Computed values

Within r2SCAN, tetragonal WB in I4_1/amd is found to have a magnetic moment of 0.00 μB per atom.